DFT results

When AuCu4Y (space group F-43m) is calculated with r2SCAN, the D_calc is 10.16 g/cm3, the energy relative to competing phases is -15 meV per atom, the cohesive energy per atom is 4.19 eV/atom and the density of states at the Fermi level is 0.55 per eV per atom.